AlCdBO4 (#82) / r2SCAN / volume 11.3 Å³ per atom
ordered Hf0.75Ti0.25Te2 (#166) / r2SCAN+rVV10 / nearest neighbours (Ti–Te) 2.81 Å / nearest neighbours (Hf–Te) 2.87 Å
K3Bi2(PO4)3 (C2/c) / r2SCAN shifted to the HSE06 gap+SOC / refractive index at 589 nm (at 44° from a) 1.84 / refractive index at 589 nm (at 19° from c) 1.86 / refractive index at 589 nm (along b) 1.86
Sc4PdAg2Al (R-3m) / r2SCAN / states at the Fermi level per eV per atom of its element (Sc 3d) 0.97 / states at the Fermi level per eV per atom of its element (Pd 4d) 0.13 / states at the Fermi level per eV per atom of its element (Ag 4d) 0.083 / states at the Fermi level per eV per atom of its element (Al 3p) 0.35
C17H19ClN2S (#7) / r2SCAN+rVV10 / electron effective mass 4.70 electron masses
Al5RhFe4 (#47) / r2SCAN / bulk modulus 145 GPa
UCuP2 (I4/mmm) / r2SCAN / interband ε2 (0.5 eV) 37 / interband ε2 (0.75 eV) 24 / interband ε2 (1 eV) 18 / interband ε2 (1.25 eV) 15 / interband ε2 (1.5 eV) 19 / interband ε2 (2 eV) 22
ZnCaSiO4 (#63) / r2SCAN / calculated band gap 3.69 eV